First-principles data

Compound, Space group, Functional, Result
Rh₃SnB, I4/mcm, r2SCAN meta-GGA, 2p orbital population per B atom (occupied states) 2.3; occupied B 2p band centre relative to EF -4.88 eV
La₃NSe₃, Pnma, r2SCAN+rVV10, 4p orbital population per Se atom (occupied states) 4.6; centroid of the occupied Se 4p PDOS (E_VBM = 0) -1.84 eV
Co2RhGa3, P4/mmm, r2SCAN meta-GGA, 3d orbital population per Co atom (occupied states) 8.0; occupied Co 3d band centre relative to EF -1.87 eV; 4d orbital population per Rh atom (occupied states) 8.4; occupied Rh 4d band centre relative to EF -3.08 eV; 4s orbital population per Ga atom (occupied states) 1.0; occupied Ga 4s band centre relative to EF -7.96 eV
SiAsTe₃, R-3, r2SCAN+rVV10, 3p orbital population per Si atom (occupied states) 2.6; centroid of the occupied Si 3p PDOS (E_VBM = 0) -5.10 eV; 4s orbital population per As atom (occupied states) 2.0; centroid of the occupied As 4s PDOS (E_VBM = 0) -10.71 eV; 4p orbital population per As atom (occupied states) 2.9; centroid of the occupied As 4p PDOS (E_VBM = 0) -4.13 eV
RbKSnSeS2, P-1, r2SCAN+rVV10, 4p orbital population per Rb atom (occupied states) 6.0; centroid of the occupied Rb 4p PDOS (E_VBM = 0) -10.03 eV; 3p orbital population per K atom (occupied states) 6.0; centroid of the occupied K 3p PDOS (E_VBM = 0) -12.79 eV; 5s orbital population per Sn atom (occupied states) 1.2; centroid of the occupied Sn 5s PDOS (E_VBM = 0) -7.80 eV
Sc3CuIn2, P4/mmm, r2SCAN meta-GGA, 3d orbital population per Sc atom (occupied states) 1.9; occupied Sc 3d band centre relative to EF -1.75 eV; 3d orbital population per Cu atom (occupied states) 9.7; occupied Cu 3d band centre relative to EF -3.40 eV; 5s orbital population per In atom (occupied states) 1.2; occupied In 5s band centre relative to EF -6.01 eV
La₂Pt₃CuSb₄, P-4m2, r2SCAN meta-GGA, 3d orbital population per Cu atom (occupied states) 9.8; occupied Cu 3d band centre relative to EF -3.31 eV; 5s orbital population per Sb atom (occupied states) 1.6; occupied Sb 5s band centre relative to EF -10.19 eV; 5p orbital population per Sb atom (occupied states) 3.4; occupied Sb 5p band centre relative to EF -4.10 eV
Zn₅Ga₂Al₂, Imma, r2SCAN meta-GGA, 3d orbital population per Zn atom (occupied states) 9.9; occupied Zn 3d band centre relative to EF -8.01 eV; 4s orbital population per Ga atom (occupied states) 1.5; occupied Ga 4s band centre relative to EF -6.37 eV; 4p orbital population per Ga atom (occupied states) 2.8; occupied Ga 4p band centre relative to EF -4.11 eV
HfAu₃Al, Pm-3m, r2SCAN meta-GGA, 5d orbital population per Hf atom (occupied states) 3.1; occupied Hf 5d band centre relative to EF -3.05 eV; 5d orbital population per Au atom (occupied states) 9.6; occupied Au 5d band centre relative to EF -5.16 eV; 3p orbital population per Al atom (occupied states) 2.7; occupied Al 3p band centre relative to EF -3.92 eV
LiBi₂IrO₆, P2₁/c, r2SCAN meta-GGA, 2p orbital population per O atom (occupied states) 4.9; centroid of the occupied O 2p PDOS (E_VBM = 0) -3.68 eV
TlGdSiSe₄, P2₁, r2SCAN+rVV10, 6s orbital population per Tl atom (occupied states) 1.9; centroid of the occupied Tl 6s PDOS (E_VBM = 0) -4.06 eV; 6p orbital population per Tl atom (occupied states) 0.9; 5d orbital population per Gd atom (occupied states) 1.8; 4f orbital population per Gd atom (occupied states) 7.1; centroid of the occupied Gd 4f PDOS (E_VBM = 0) -4.66 eV
LuCo₃, R-3m, r2SCAN meta-GGA, 5d orbital population per Lu atom (occupied states) 2.4; occupied Lu 5d band centre relative to EF -2.77 eV; 4f orbital population per Lu atom (occupied states) 14; occupied Lu 4f band centre relative to EF -4.51 eV; 3d orbital population per Co atom (occupied states) 7.8; occupied Co 3d band centre relative to EF -2.68 eV
Hf₂TiNi₂Pd₂As₄, Pm, r2SCAN meta-GGA, 4d orbital population per Pd atom (occupied states) 9.2; occupied Pd 4d band centre relative to EF -3.79 eV; 4s orbital population per As atom (occupied states) 1.6; occupied As 4s band centre relative to EF -12.18 eV; 4p orbital population per As atom (occupied states) 3.8; occupied As 4p band centre relative to EF -4.37 eV
BiCrGeO₅, P-1, r2SCAN+U, 6s orbital population per Bi atom (occupied states) 1.8; centroid of the occupied Bi 6s PDOS (E_VBM = 0) -8.97 eV; 6p orbital population per Bi atom (occupied states) 1.3; centroid of the occupied Bi 6p PDOS (E_VBM = 0) -4.49 eV; 3d orbital population per Cr atom (occupied states) 4.0; centroid of the occupied Cr 3d PDOS (E_VBM = 0) -2.24 eV
AgMnCr₄S₈, F-43m, r2SCAN meta-GGA, 3p orbital population per S atom (occupied states) 4.7; occupied S 3p band centre relative to EF -3.19 eV
SrAu9Bi2, R-3m, r2SCAN meta-GGA, 5d orbital population per Au atom (occupied states) 9.8; occupied Au 5d band centre relative to EF -4.40 eV; 6s orbital population per Bi atom (occupied states) 2.0; occupied Bi 6s band centre relative to EF -10.85 eV; 6p orbital population per Bi atom (occupied states) 3.3; occupied Bi 6p band centre relative to EF -3.10 eV
MnAuTe₂, P2₁/m, r2SCAN+rVV10, 3d orbital population per Mn atom (occupied states) 5.4; occupied Mn 3d band centre relative to EF -3.43 eV; 5d orbital population per Au atom (occupied states) 9.7; occupied Au 5d band centre relative to EF -3.63 eV; 5s orbital population per Te atom (occupied states) 1.9; occupied Te 5s band centre relative to EF -11.56 eV
LaNiAuGe2, I-4m2, r2SCAN meta-GGA, 5d orbital population per La atom (occupied states) 2.2; occupied La 5d band centre relative to EF -2.66 eV; 4f orbital population per La atom (occupied states) 0.2; occupied La 4f band centre relative to EF -2.00 eV; 3d orbital population per Ni atom (occupied states) 8.9; occupied Ni 3d band centre relative to EF -1.47 eV
Cs₂CdI₃Cl, Immm, r2SCAN+rVV10, 5p orbital population per Cs atom (occupied states) 6.0; centroid of the occupied Cs 5p PDOS (E_VBM = 0) -6.96 eV; 4d orbital population per Cd atom (occupied states) 10; centroid of the occupied Cd 4d PDOS (E_VBM = 0) -7.47 eV; 5p orbital population per I atom (occupied states) 5.7; centroid of the occupied I 5p PDOS (E_VBM = 0) -0.80 eV
Cr₂Pt₉Ga, P4/mmm, r2SCAN meta-GGA, 3d orbital population per Cr atom (occupied states) 4.9; occupied Cr 3d band centre relative to EF -2.12 eV; 5d orbital population per Pt atom (occupied states) 8.9; occupied Pt 5d band centre relative to EF -3.63 eV; 4s orbital population per Ga atom (occupied states) 1.3; occupied Ga 4s band centre relative to EF -7.07 eV
SrHfN₂, P4/nmm, r2SCAN meta-GGA, 5d orbital population per Hf atom (occupied states) 2.2; centroid of the occupied Hf 5d PDOS (E_VBM = 0) -2.88 eV; 2p orbital population per N atom (occupied states) 4.4; centroid of the occupied N 2p PDOS (E_VBM = 0) -1.91 eV
barium monosilicide (BaSi), Cmcm, r2SCAN meta-GGA, 5p orbital population per Ba atom (occupied states) 6.0; occupied Ba 5p band centre relative to EF -14.14 eV; 3p orbital population per Si atom (occupied states) 3.6; occupied Si 3p band centre relative to EF -2.37 eV
Ce₃CuSnS₇, P6₃, r2SCAN meta-GGA, 5d orbital population per Ce atom (occupied states) 1.7; 4f orbital population per Ce atom (occupied states) 1.2; centroid of the occupied Ce 4f PDOS (E_VBM = 0) -0.24 eV; 3d orbital population per Cu atom (occupied states) 9.7; centroid of the occupied Cu 3d PDOS (E_VBM = 0) -2.50 eV; 5s orbital population per Sn atom (occupied states) 1.1
Zr₁₀In₃Sb₃, P-62m, r2SCAN meta-GGA, 5s orbital population per Sb atom (occupied states) 1.4; occupied Sb 5s band centre relative to EF -10.42 eV; 5p orbital population per Sb atom (occupied states) 3.5; occupied Sb 5p band centre relative to EF -3.73 eV
Y₂ScIn₉, P4/mmm, r2SCAN meta-GGA, 5p orbital population per In atom (occupied states) 2.0; occupied In 5p band centre relative to EF -3.26 eV
C₄H₆F₄Li₂N₂O₁₁S₄, P-1, r2SCAN+rVV10, 2p orbital population per C atom (occupied states) 2.6; centroid of the occupied C 2p PDOS (E_VBM = 0) -4.31 eV; 2p orbital population per N atom (occupied states) 4.2; centroid of the occupied N 2p PDOS (E_VBM = 0) -2.97 eV; 1s orbital population per H atom (occupied states) 0.7; centroid of the occupied H 1s PDOS (E_VBM = 0) -4.49 eV
Mn₄InGeC₂, P-6m2, r2SCAN meta-GGA, 4s orbital population per Ge atom (occupied states) 1.5; occupied Ge 4s band centre relative to EF -9.08 eV; 4p orbital population per Ge atom (occupied states) 2.9; occupied Ge 4p band centre relative to EF -3.80 eV; 2p orbital population per C atom (occupied states) 3.5; occupied C 2p band centre relative to EF -4.75 eV
AgGe₁₃Si₁₇P, Pm, r2SCAN meta-GGA, 4d orbital population per Ag atom (occupied states) 9.6; occupied Ag 4d band centre relative to EF -5.54 eV; 4s orbital population per Ge atom (occupied states) 1.3; occupied Ge 4s band centre relative to EF -9.57 eV; 4p orbital population per Ge atom (occupied states) 2.7; occupied Ge 4p band centre relative to EF -3.97 eV
Sc₃MgZn₈, P3m1, r2SCAN meta-GGA, 3d orbital population per Sc atom (occupied states) 2.2; occupied Sc 3d band centre relative to EF -1.61 eV; 3d orbital population per Zn atom (occupied states) 10; occupied Zn 3d band centre relative to EF -7.58 eV
CsAg₂MoBr₈, P-1, r2SCAN+U+rVV10, 5p orbital population per Cs atom (occupied states) 6.0; centroid of the occupied Cs 5p PDOS (E_VBM = 0) -7.14 eV; 4d orbital population per Ag atom (occupied states) 9.6; centroid of the occupied Ag 4d PDOS (E_VBM = 0) -3.49 eV; 4d orbital population per Mo atom (occupied states) 4.6; centroid of the occupied Mo 4d PDOS (E_VBM = 0) -2.67 eV
La₂Mg₂Rh₄B, I4/mmm, r2SCAN meta-GGA, 5d orbital population per La atom (occupied states) 2.3; occupied La 5d band centre relative to EF -2.98 eV; 4f orbital population per La atom (occupied states) 0.2; occupied La 4f band centre relative to EF -2.26 eV; 4d orbital population per Rh atom (occupied states) 8.4; occupied Rh 4d band centre relative to EF -2.75 eV
Pd₅SbAs, P4/mmm, r2SCAN meta-GGA, 4s orbital population per As atom (occupied states) 1.6; occupied As 4s band centre relative to EF -12.55 eV; 4p orbital population per As atom (occupied states) 3.5; occupied As 4p band centre relative to EF -5.13 eV